Simulation summary

r2SCAN predicts that the copper cadmium nitride Cu2Cd2N (No. 123) (at 6 GPa) (remark: doubtful) has a length of lattice vector c of 4.928 Å. LDA gives the indium gallium sulfide InGaS2 (No. 187) (at 2 GPa) a calculated minimum direct energy gap of 0.835 eV. MACE-MPA-0 (machine-learned potential) gives the tantalum niobium phosphide TaNb7P8 (No. 10) a lowest zone-centre optic mode frequency (negative when imaginary) of -108.5 1/cm. r2SCAN gives the indium gallium antimonide InGa3Sb4 (No. 156) a ΔH_f of -0.20 eV per atom. PBE predicts that Bi1 Br9 Cs3 Sb1 (No. 156) (+2.4% uniaxial strain along [1-100]) has an average lateral strain of -0.628 %. r2SCAN gives Sc3InN4 (I4/mmm) a V/N of 11.8 Å3/atom. PET-OMat-S (machine-learned potential) gives Cd5 Hg1 S2 Se4 (No. 156) a ΔH_f of -0.55 eV per atom. GLLB-SC predicts that the hafnium zirconium oxide HfZr3O8 (No. 115) (+2.4% uniaxial strain along [110], other dimensions held) (remark: doubtful) has a reciprocal of the direction-averaged inverse hole effective mass of 1.636 m₀.